First-principles data

At the CCSD(T)//ωB97X-D3(BJ) level, gaseous As2 (name: diarsenic) (remark: not checked against measurements) shows an E(neutral) − E(anion) with both at the neutral equilibrium geometry of 0.61 eV, an adiabatic electron affinity (EA_a) of 0.84 eV and an anion vertical detachment energy of 0.80 eV.